Relaxed structures from a DFT study of an O vacancy holding one H in amorphous In-Ti oxide (In:Ti = 5:1)

They can include metastable forms and reference structures, such as a clean host or a free molecule. Learned potentials proposed many of the starting structures, and made any amorphous part.

A periodic cell (HIn50O94Ti10, charge +1), relaxed in HSE06:
155
Lattice="12.5482 0 0 0 12.5482 0 0 0 12.5482" pbc="T T T"
Ti 9.464 0.948 0.05
O 1.576 1.445 0.012
In 2.451 12.174 0.139
O 7.38 1.383 0.205
In 2.029 8.591 0.237
O 11.388 1.372 0.318
In 8.386 8.906 0.272
O 11.03 4.868 0.369
Ti 0.414 5.481 0.396
O 1.901 6.505 0.496
O 8.924 6.81 0.472
O 11.813 10.845 0.544
In 5.889 0.085 0.685
O 11.675 7.366 0.72
O 4.055 8.165 0.735
Ti 5.738 9.169 0.706
O 9.43 2.861 0.923
In 7.14 5.79 1.199
O 3.994 0.38 1.251
O 6.305 10.707 1.366
O 4.949 5.646 1.488
O 9.28 0.11 1.644
In 11.315 3.14 1.868
O 3.33 3.214 1.919
O 6.378 7.861 1.858
In 11.384 9.307 1.882
In 11.984 12.429 1.917
In 10.258 6.244 2.008
O 0.36 4.573 2.115
O 1.063 8.984 2.094
O 9.267 9.603 2.085
O 1.53 12.098 2.083
In 7.948 2.112 2.172
O 7.011 3.973 2.439
O 6.775 0.426 2.748
In 4.074 7.32 2.736
In 8.093 11.2 2.796
In 5.013 3.962 2.902
In 3.197 1.153 2.978
O 8.292 6.272 3.048
O 11.402 1.459 3.145
O 3.854 9.36 3.231
O 10.362 4.486 3.333
O 2.285 6.394 3.281
O 11.115 7.698 3.329
In 2.093 10.485 3.275
In 1.984 4.299 3.488
O 11.747 10.884 3.499
In 0.695 7.555 3.768
In 7.135 7.916 3.807
O 1.722 2.238 3.854
O 4.962 2.098 4.09
O 6.894 9.976 4.132
O 3.484 11.96 4.144
O 8.416 2.359 4.285
In 8.315 4.622 4.378
O 5.272 7.026 4.47
O 3.905 4.574 4.587
In 4.988 10.489 4.623
O 8.591 12.146 4.707
In 6.723 1.022 4.771
In 10.124 1.096 4.751
O 1.06 9.379 4.866
In 11.455 4.56 5.147
In 10.27 7.556 5.278
Ti 12.235 10.868 5.282
O 0.922 12.236 5.291
O 12.285 6.549 5.371
O 0.971 4.158 5.493
O 8.199 7.743 5.511
O 6.697 4.684 5.625
In 0.808 1.915 5.659
O 11.229 2.544 5.817
O 9.777 5.556 5.906
Ti 4.438 6.138 5.925
In 4.384 2.933 5.959
O 10.771 9.449 5.978
O 5.628 12.229 6.004
O 2.776 6.854 6.11
O 10.914 12.077 6.072
O 3.653 10.149 6.176
In 2.922 12.08 6.211
In 9.096 10.911 6.376
O 2.843 1.656 6.603
In 2.127 8.886 6.711
O 6.26 2.103 6.756
In 1.106 5.724 6.939
O 4.386 4.6 7.197
O 0.355 10.485 7.216
O 5.131 7.185 7.271
In 7.076 7.864 7.263
In 7.184 3.984 7.492
O 7.958 12.379 7.535
Ti 6.294 0.397 7.648
O 8.282 9.481 7.565
O 0.422 1.566 7.726
O 0.645 7.65 7.728
In 11.038 2.735 8.049
O 9.177 3.687 7.972
O 11.919 4.745 8.001
In 11.628 9.042 8.048
In 11.959 12.213 8.108
In 9.877 5.66 8.191
O 2.181 12.138 8.165
O 7.681 6.097 8.301
O 10.382 0.891 8.588
Ti 2.329 1.396 8.656
O 2.746 9.103 8.726
O 10.286 7.63 8.764
O 5.93 9.253 8.776
O 5.162 11.916 8.762
O 4.041 2.105 8.902
O 2.103 5.453 8.866
O 10.522 10.624 8.972
In 4.22 4.412 9.263
In 4.407 7.982 9.275
O 6.379 4.081 9.426
O 6.673 1.202 9.514
In 8.904 9.2 9.511
In 8.71 0.342 9.603
In 1.272 7.487 9.729
In 1.881 10.776 9.756
O 1.569 2.511 9.873
In 0.579 4.418 9.912
Ti 6.006 10.657 9.933
O 0.242 9.342 10.073
O 7.733 10.946 10.063
Ti 4.715 0.76 10.233
Ti 7.214 5.953 10.196
O 5.294 6.342 10.231
O 0.14 12.173 10.21
O 11.491 3.101 10.269
O 2.965 0.252 10.382
O 9.41 5.522 10.365
O 7.618 7.674 10.463
O 8.88 2.139 10.923
O 12.487 6.251 10.859
O 2.949 7.64 10.899
H 6.375 8.529 10.984
In 0.076 1.536 11.134
In 6.838 2.782 11.081
In 11.329 10.706 11.061
O 3.703 4.424 11.25
O 5.654 9.164 11.289
O 5.323 11.839 11.32
In 10.562 6.985 11.428
O 9.986 9.024 11.368
O 9.77 12.224 11.366
In 9.893 3.844 11.476
O 4.902 1.985 11.606
O 7.179 4.835 11.82
O 2.312 10.38 11.807
O 1.056 4.096 12.041
In 3.943 6.237 12.153
In 2.967 2.928 12.401
